Computed values

DFT (r2SCAN) run on TiV2Ru3 (P4/mmm) finished: magnetic moment per atom = 0.23 μ_B/atom
HSE06 + spin-orbit coupling run on Sr4Ta2O9 (P63/m), free holes (remark: The holes are so heavy that they may hop rather than move in bands, which the calculation assumes) finished: thermoelectric power at 900 K and a carrier density of 1e+18 cm⁻³ = 840 uV/K, thermoelectric power at 900 K and a carrier density of 1e+19 cm⁻³ = 641 uV/K, thermoelectric power at 900 K and a carrier density of 1e+20 cm⁻³ = 443 uV/K, thermoelectric power at 900 K and a carrier density of 1e+21 cm⁻³ = 245 uV/K
DFT (r2SCAN) run on LaPdPt2Al2 (P-3m1) finished: V_zz(Pt) = 12.5 ×10²¹ V/m², asymmetry parameter η of the Pt EFG tensor = 0.00
DFT (r2SCAN) run on Hf4NiCuP2 (Pm) finished: E_hull = 4 meV/atom
hybrid DFT (HSE06) run on BaRuV2O8 (C2/m) finished: theoretical band gap = 1.52 eV
r²SCAN + spin-orbit coupling run on MnNi2Rh (I-4m2) finished: magnetocrystalline anisotropy constant = -1.11 MJ/m³, anisotropy energy E_ani = -0.17 meV per magnetic atom
r²SCAN with HSE06 band edges run on PtIn2/BAs (001) Schottky contact (remark: this method failed its lab check) finished: n-type Schottky barrier = 1.02 eV, p-type Schottky barrier = 0.74 eV
r²SCAN+U run on CoFeTa4O12 (Cmmm) finished: u_rms(Co) along a at 298 K = 0.078 angstrom, rms displacement of Co along the b axis at 298 K = 0.074 angstrom, Co c-axis RMS displacement at 298 K = 0.063 angstrom, u_rms(Fe) along a at 298 K = 0.075 angstrom, rms displacement of Fe along the b axis at 298 K = 0.077 angstrom, Fe c-axis RMS displacement at 298 K = 0.068 angstrom
r²SCAN with HSE06 band edges run on BaNbSbO6 (P-31c), Cr_Nb, at the defect's most favorable μ limit finished: defect formation energy at the valence band maximum (q = +1) = -0.20 eV, defect formation energy at the valence band maximum (q = 0) = 1.23 eV, defect formation energy at the valence band maximum (q = -1) = 3.70 eV, defect formation energy at the valence band maximum (q = -2) = 7.33 eV
DFT (r2SCAN) run on Nb2Ni2Au (P4/mbm), 197Au Mössbauer spectrum finished: Au Mössbauer ΔE_Q = 2.34 mm/s, V_zz(Au) = 22.1 ×10²¹ V/m², asymmetry parameter η of the Au EFG tensor = 0.00
r²SCAN + spin-orbit coupling run on FeIr5In4 (P4/mmm) finished: magnetocrystalline anisotropy constant = 0.88 MJ/m³, anisotropy energy E_ani = 0.89 meV per magnetic atom
r²SCAN + spin-orbit coupling run on CrAu3 (P63/mmc) finished: orbital magnetic moment of chromium with spins along c = -0.019 Bohr magnetons, orbital magnetic moment of chromium with spins along the a axis = -0.027 Bohr magnetons
DFT (r2SCAN) run on KPtGe2 (Cmcm) finished: V_zz(Pt) = 20.4 ×10²¹ V/m², asymmetry parameter η of the Pt EFG tensor = 0.09
DFT (r2SCAN) run on SiPN3 (P21) finished: u_rms(N) along a at 298 K = 0.068 angstrom, rms displacement of N along the b axis at 298 K = 0.067 angstrom, N c-axis RMS displacement at 298 K = 0.065 angstrom
r²SCAN with HSE06 band edges run on Sc6TeO12 (R-3), C_O, 18f (0.03, 0.19, 0.88), growth conditions giving the lowest defect formation energy finished: defect formation energy at the valence band maximum (q = +3) = -1.62 eV
r²SCAN + spin-orbit coupling run on LaCo2Al (R-3m) finished: magnetocrystalline anisotropy constant = -1.18 MJ/m³, anisotropy energy E_ani = -0.29 meV per magnetic atom
DFT (r2SCAN) run on CsPu2O6 (P-1) finished: magnetic moment per atom = 0.56 μ_B/atom
DFT (r2SCAN) run on CaBi2IrO8 (Cmmm) finished: V_zz(Ir) = -14.9 ×10²¹ V/m², asymmetry parameter η of the Ir EFG tensor = 0.05, abs(C_Q) for Ir = 293 MHz, Ir NQR frequency ν_NQR (highest line) = 147 MHz
DFT (r2SCAN) run on CaMn2O4 marokite finished: Néel transition temperature = 184 K, T_ord (mean field) = 277 K, Curie-Weiss temperature θ_CW = -116 K, spin-wave bandwidth = 53 meV, highest magnon speed = 9.2 km s⁻¹ [experiment: Néel temperature 225 K (orthorhombic)]
r²SCAN + spin-orbit coupling run on CoMn3N4 (I-42m) finished: orbital magnetic moment of nitrogen with spins along c = -0.002 Bohr magnetons, orbital magnetic moment of nitrogen with spins along the a axis = -0.002 Bohr magnetons
r²SCAN + spin-orbit coupling run on RhPd6Cu (P4/mmm) finished: magnetocrystalline anisotropy constant = 1.00 MJ/m³, anisotropy energy E_ani = 0.72 meV per magnetic atom, anisotropy field B_a = 6.9 T, magnetic hardness parameter κ = 3.10, theoretical maximum energy product = 26 kJ/m³
DFT (r2SCAN) run on CrNi4 (Immm) finished: ΔH_f = 0.04 eV atom⁻¹
r²SCAN with HSE06 band edges run on ordered Ga0.25Al0.75As (P-43m), Al_i (remark: further charges may be stable) finished: (3+/1+) CTL above the VBM = 0.45 eV, (3+/1+) CTL below the CBM = 1.45 eV
DFT (r2SCAN) run on Zr13Pt2 (P-1) finished: V_zz(Pt) = 5.66 ×10²¹ V/m², asymmetry parameter η of the Pt EFG tensor = 0.93
r²SCAN+rVV10 run on InGaAsP (R3m) finished: In c-axis RMS displacement at 298 K = 0.104 angstrom, rms displacement of In perpendicular to c at 298 K = 0.115 angstrom, Ga c-axis RMS displacement at 298 K = 0.098 angstrom, rms displacement of Ga perpendicular to c at 298 K = 0.097 angstrom, As c-axis RMS displacement at 298 K = 0.094 angstrom, rms displacement of As perpendicular to c at 298 K = 0.109 angstrom
HSE06 + spin-orbit coupling run on Zn2Ti3O8 (P4332), electrons in the conduction band finished: thermoelectric power at 900 K and a carrier density of 1e+21 cm⁻³ = -85 uV/K
r²SCAN+rVV10 run on Ba6PdAs2 (C2/m) finished: ΔH_f = -0.84 eV atom⁻¹
r²SCAN with HSE06 band edges run on CuScHfS4 (Imma), Gd_Cu, at the defect's most favorable μ limit (remark: further charges may be stable) finished: E_form (E_F at midgap) = -0.08 eV
r²SCAN + spin-orbit coupling run on Ba2MnPt3Sn4 (P-4m2) finished: orbital magnetic moment of manganese with spins along c = 0.002 Bohr magnetons, m_orb(Mn) for M ∥ [110] = 0.003 Bohr magnetons
hybrid DFT (HSE06) run on amorphous HfSiO4, interstitial Au, mean over sites (remark: this method missed its lab check; a learned potential made the glass) finished: vertical trap level above the valence band edge for q = 0 → +1 = 1.37 eV, energy separation from the vertical 0 → +1 level up to the conduction band edge = 4.57 eV, vertical trap level above the valence band edge for q = 0 → -1 = 4.36 eV, energy separation from the vertical 0 → -1 level up to the conduction band edge = 1.58 eV, vertical trap level above the valence band edge for q = -1 → 0 = 1.67 eV, energy separation from the vertical -1 → 0 level up to the conduction band edge = 4.27 eV
r²SCAN+rVV10 shifted to the HSE06 gap run on LaBiOTe2 (P4/nmm) finished: n(589 nm) = 2.71
DFT (r2SCAN) run on Sr2PtGa3 (Fmmm) finished: V_zz(Pt) = 32.3 ×10²¹ V/m², asymmetry parameter η of the Pt EFG tensor = 0.14